Formula & Symmetry & System & Functional & Result \\
\hline
Al$_{2}$Pd & #225 & - & optB88-vdW & near-Fermi-level density of states (DOS, window half-width ≈ 0.2 eV) 0.387 states/eV per atom; average Fermi velocity 10.53 10⁵ m/s \\
IrRu$_{7}$ & #225 & - & vdW-DF & near-Fermi-level density of states (DOS, window half-width ≈ 0.2 eV) 1.025 states/eV per atom \\
GaGdRh & #189 & lattice fixed to that of LaRhGa & PBEsol & near-Fermi-level density of states (DOS, window half-width ≈ 0.2 eV) 0.799 states/eV per atom; spin polarization near the Fermi level -2.13 %; highest spin magnetic moment among all atomic sites 6.817 μB \\
Ge2Sn3C3 & Pm & - & HSE06 & near-Fermi-level density of states (DOS, window half-width ≈ 0.2 eV) 0.020 states/eV per atom \\
TaPtS4 & P2/m & - & r²SCAN & near-Fermi-level density of states (DOS, window half-width ≈ 0.2 eV) 0.532 states/eV per atom \\
Al$_{2}$CrFe$_{5}$ & #139 & - & LDA & near-Fermi-level density of states (DOS, window half-width ≈ 0.2 eV) 0.973 states/eV per atom; spin polarization near the Fermi level 31.37 %; shear modulus (VRH average) 117.7 GPa; E$_{Hill}$ 302.7 GPa; elastic constant C$_{11}$ 411.6 GPa; elastic constant C$_{12}$ 76.30 GPa \\
Ga2AlN2As & P3m1 & on the lattice of Ga2AlN2P & r2SCAN+SOC & near-Fermi-level density of states (DOS, window half-width ≈ 0.2 eV) 0.128 states/eV per atom \\
CoIrNi & #156 & - & r2SCAN-L & near-Fermi-level density of states (DOS, window half-width ≈ 0.2 eV) 1.258 states/eV per atom; average Fermi velocity 3.019 10⁵ m/s; spin polarization near the Fermi level -34.94 %; highest spin magnetic moment among all atomic sites 1.835 μB \\
CrPt$_{5}$ & #65 & - & MGGAC & near-Fermi-level density of states (DOS, window half-width ≈ 0.2 eV) 1.012 states/eV per atom; spin polarization near the Fermi level 38.39 %; highest spin magnetic moment among all atomic sites 3.124 μB \\
Hf$_{2}$NPd & #63 & - & BEEF-vdW & near-Fermi-level density of states (DOS, window half-width ≈ 0.2 eV) 0.650 states/eV per atom \\
Cu$_{4}$IrTi & #216 & under biaxial strain of -1.2% in the (001) plane & r²SCAN & near-Fermi-level density of states (DOS, window half-width ≈ 0.2 eV) 0.758 states/eV per atom; mean in-plane normal stress in the tension-positive convention -4.318 GPa \\
Co$_{2}$Mo$_{3}$NiSi$_{3}$ & #156 & uniaxially strained by -1% along [1-100] & HISS & near-Fermi-level density of states (DOS, window half-width ≈ 0.2 eV) 0.437 states/eV per atom; total energy per atom referenced to zero strain 0.769 meV per atom; uniaxial normal stress (compression negative) -1.749 GPa \\